According to r²SCAN-D4//ωB97X-D3(BJ), the vapor-phase conversion of RhCl(PF3)2 into RhH(OH)Cl(PF3)2 via H2O oxidative addition (remark: the same calculation in ωB97M-V missed its lab check on transition metals' reaction enthalpies; a species has a lower, rearranged form) has a Δ_rH(298 K) of -8.3 kJ/mol. At the r²SCAN+rVV10//PBE0-D3(BJ) level, the gas-phase reaction WO2I2 → WO2I + I (remark: not checked against measurements) shows a Δ_rH(298 K) of 318.6 kJ/mol. At the ωB97M(2)//PBE0-D3(BJ) level, the gas-phase reaction Zr(N(CH3)2)4 → Zr(N(CH3)2)3(CH3N) + CH3 (remark: not checked against measurements) shows a Δ_rH(298 K) of 352.5 kJ/mol. At the CCSD(T)//PBE0-D3(BJ) level, the gas-phase reaction CH3C(CH3)NH → CH3C(CH3)N + H (remark: not checked against measurements) shows a Δ_rH(298 K) of 376.6 kJ/mol. At the ωB97M-V//PBE0-D3(BJ) level, the gas-phase reaction AlH2(CH3CH(CH3)O) → AlH3 + CH3C(CH3)O (remark: this method missed its lab check) shows a Δ_rH(298 K) of 185.8 kJ/mol. At the ωB97M-V//ωB97X-D3(BJ) level, the gas-phase insertion pathway from InF3 + SiCl2 to In(SiCl2F)F2 shows a Δ_rH(298 K) of -271.7 kJ/mol, a Δ_rG(100 °C, 1 bar) of -213.7 kJ/mol, a Δ_rG(200 °C, 1 bar) of -197.2 kJ/mol, a Δ_rG(300 °C, 1 bar) of -180.7 kJ/mol and a Δ_rG(400 °C, 1 bar) of -164.3 kJ/mol. At the RPBE//PBE0-D3(BJ) level, the gas-phase reaction NbBr3 → NbBr2 + Br (remark: not checked against measurements) shows a Δ_rH(298 K) of 344.0 kJ/mol. At the PBE0-D3(BJ) level, the gas-phase reaction InMe2(NEt2) → InHMe2 + EtN=CHMe (remark: not checked against measurements) shows a ΔH_rxn at 298 K of 95.5 kJ/mol and a reaction entropy change at 298 K, 1 bar of 181 J/(mol K). According to ωB97M(2)//PBE0-D3(BJ), the gas-phase reaction Hf(NMe2)3(NEtMe) → HfH(NMe2)3 + MeN=CHMe (remark: not checked against measurements) has a ΔH_rxn at 298 K of 175.3 kJ/mol. According to r²SCAN-D4//ωB97X-D3(BJ), the gas-phase reaction SiCl(CH3)3 + Si(NH2)3 → Si(CH3)3 + SiCl(NH2)3 (second reactant: a molecular model of a K centre, which is a threefold Si with an unpaired electron; surface modeled: silicon nitride) (remark: not checked against measurements) has a Δ_rH(298 K) of -4.7 kJ/mol. At the ωB97M-V//PBE0-D3(BJ) level, the gas-phase reaction Sc(Me-amd)3 → ScH(Me-amd)2 + CH3NC(CH3)NCH2 (Me-amd: N,N'-dimethylacetamidinate) (remark: not checked against measurements) shows a Δ_rH(298 K) of 315.0 kJ/mol. At the r²SCAN+rVV10//PBE0-D3(BJ) level, the gas-phase reaction Al(N(CH3)2)F2 → AlF2 + N(CH3)2 (remark: not checked against measurements) shows a Δ_rH(298 K) of 360.5 kJ/mol. According to ωB97M-V//ωB97X-D3(BJ), the gas-phase abstraction Ru(CH2CHCHCH2)(PhEt) + OH → Ru(cyclo[C(CH2CH2)CHCHCHCHCH])(CH2CHCHCH2) + H2O (PhEt: ethylbenzene) (remark: this method missed its lab check on transition metals' reaction enthalpies) has a Δ_rH(298 K) of -67.5 kJ/mol, a Δ_rG(100 °C, 1 bar) of -71.6 kJ/mol, a Δ_rG(200 °C, 1 bar) of -73.1 kJ/mol, a Δ_rG(300 °C, 1 bar) of -74.8 kJ/mol and a Δ_rG(400 °C, 1 bar) of -76.5 kJ/mol. According to PW6B95-D3(BJ)//ωB97X-D3(BJ), the gas-phase ligand exchange MoOCl3 + AlH3 → MoH(O)Cl2 + AlH2Cl (remark: not checked against measurements) has a Δ_rH(298 K) of -72.2 kJ/mol. At the optB88-vdW//PBE0-D3(BJ) level, the gas-phase reaction SiH3OCH3 → SiH2OCH3 + H (remark: not checked against measurements) shows a Δ_rH(298 K) of 373.8 kJ/mol. At the PW6B95-D3(BJ)//ωB97X-D3(BJ) level, the gas-phase insertion pathway from SiHCl3 + SiH2 to SiH2ClSiHCl2 shows a Δ_rH(298 K) of -222.9 kJ/mol. According to ωB97M-V//ωB97X-D3(BJ), the gas-phase reaction HF + Si(NH2)3 → H + SiF(NH2)3 (second reactant: a molecular model of a K centre, which is a threefold Si with an unpaired electron; surface modeled: silicon nitride) (remark: not checked against measurements) has a Δ_rH(298 K) of -130.2 kJ/mol, a Δ_rG(100 °C, 1 bar) of -112.2 kJ/mol, a Δ_rG(200 °C, 1 bar) of -107.8 kJ/mol, a Δ_rG(300 °C, 1 bar) of -103.5 kJ/mol and a Δ_rG(400 °C, 1 bar) of -99.5 kJ/mol. At the CCSD(T)//ωB97X-D3(BJ) level, the MoCl3 + HCl abstraction channel of the gas-phase H + MoCl4 reaction (remark: the same calculation in ωB97M-V missed its lab check on transition metals' reaction enthalpies) shows a Δ_rH(298 K) of -107.9 kJ/mol. At the ωB97M-V//ωB97X-D3(BJ) level, the gas-phase protolysis Ni(CH2CHCH2)Cp + CH3OH → Ni(CH3O)Cp + CH3CHCH2 (remark: this method missed its lab check on transition metals' reaction enthalpies) shows a Δ_rH(298 K) of 13.4 kJ/mol, a Δ_rG(100 °C, 1 bar) of -5.9 kJ/mol, a Δ_rG(200 °C, 1 bar) of -10.3 kJ/mol, a Δ_rG(300 °C, 1 bar) of -14.5 kJ/mol and a Δ_rG(400 °C, 1 bar) of -18.6 kJ/mol. According to ωB97M(2)//PBE0-D3(BJ), the gas-phase reaction PtF4 → PtF3 + F (remark: not checked against measurements; spin-orbit coupling is treated only roughly) has a Δ_rH(298 K) of 277.5 kJ/mol. At the PW6B95-D3(BJ)//ωB97X-D3(BJ) level, the protolytic cleavage of a ligand from WCl6 by (CH3)2NNH2 yielding W(CH3N(CH3)NH)Cl5 and HCl in the gas phase (remark: the same calculation in ωB97M-V missed its lab check on transition metals' reaction enthalpies) shows a Δ_rH(298 K) of -59.7 kJ/mol. At the CCSD(T)//ωB97X-D3(BJ) level, the gas-phase formation of Ta(OOH)F4 and HF from TaF5 and H2O2 by protonolysis (remark: the same calculation in ωB97M-V missed its lab check on transition metals' reaction enthalpies) shows a Δ_rH(298 K) of 6.8 kJ/mol. At the PBE0-D3(BJ)//ωB97X-D3(BJ) level, the gas-phase oxidative addition Mo(CH2CHCH2)Cp(CO) + H2O → MoH(CH2CHCH2)Cp(OH)(CO) (remark: the same calculation in ωB97M-V missed its lab check on transition metals' reaction enthalpies) shows a Δ_rH(298 K) of -35.3 kJ/mol. At the CCSD(T)//ωB97X-D3(BJ) level, the gas-phase formation of MoO2(CH3O)Br and HBr from MoO2Br2 and CH3OH by protonolysis (remark: the same calculation in ωB97M-V missed its lab check on transition metals' reaction enthalpies) shows a Δ_rH(298 K) of 13.0 kJ/mol. According to r²SCAN-D4//ωB97X-D3(BJ), the metathesis reaction MoOCl4 + BH3 → MoH(O)Cl3 + BH2Cl in the gas phase (remark: not checked against measurements) has a Δ_rH(298 K) of -34.9 kJ/mol. At the CCSD(T)//ωB97X-D3(BJ) level, the gas-phase insertion pathway from GeH4 + GeH2 to GeH3GeH3 shows a Δ_rH(298 K) of -191.7 kJ/mol. According to ωB97M-V//ωB97X-D3(BJ), the gas-phase reaction MoOCl4 + Si(O)(OSiH3)2 → MoO(OSiCl(OSiH3)2)Cl3 (second reactant: a molecular model of a silanone, which is an Si=O; surface modeled: silica) (remark: not checked against measurements; the new group bends back onto the metal, which a surface may not allow) has a Δ_rH(298 K) of -311.6 kJ/mol, a Δ_rG(100 °C, 1 bar) of -240.3 kJ/mol, a Δ_rG(200 °C, 1 bar) of -220.8 kJ/mol, a Δ_rG(300 °C, 1 bar) of -201.6 kJ/mol and a Δ_rG(400 °C, 1 bar) of -182.4 kJ/mol. At the PW6B95-D3(BJ)//ωB97X-D3(BJ) level, the gas-phase reaction Hf(CH3)2Cp2 + cyclo[NHSiH2NHSiH2] → Hf(NHSiH2NHSiH2CH3)(CH3)Cp2 (second reactant: a molecular model of a silazane ring of two Si; surface modeled: silicon nitride) (remark: not checked against measurements; a structure keeps a stray imaginary mode) shows a Δ_rH(298 K) of -153.8 kJ/mol. At the CCSD(T)//PBE0-D3(BJ) level, the gas-phase reaction Rh(thd)(CO)2 + NH3 → Rh(NH2)(CO)2 + Hthd (thd: 2,2,6,6-tetramethyl-3,5-heptanedionato) (remark: not checked against measurements) shows a ΔH_rxn at 298 K of 160.5 kJ/mol. According to r²SCAN-D4//PBE0-D3(BJ), the gas-phase reaction SiH2(CH3)2 → Si(CH3)2 + H2 (remark: not checked against measurements) has a Δ_rH(298 K) of 246.0 kJ/mol. According to PW6B95-D3(BJ)//ωB97X-D3(BJ), the metathesis reaction InF3 + Al(CH3)2Cl → InClF2 + Al(CH3)2F in the gas phase (remark: not checked against measurements) has a Δ_rH(298 K) of -85.7 kJ/mol. At the PBE0-D3(BJ)//ωB97X-D3(BJ) level, the metathesis reaction TaCl5 + SiH(CH3)3 → TaHCl4 + SiCl(CH3)3 in the gas phase (remark: not checked against measurements) shows a Δ_rH(298 K) of 6.3 kJ/mol.